First-principles data

Compound & Symmetry & Method & Calculated band gap [eV] \\
\hline
RuSrLiF$_6$ & P312 & DFT-HSE06 & 2.77 \\
IrAuS$_4$ & P2/m & DFT-HSE06 & 1.13 \\
TlSr2LaS4 & P2/m & DFT-HSE06 & 1.24 \\
RbAuThTe3 & Cmcm & DFT-HSE06 & 1.54 \\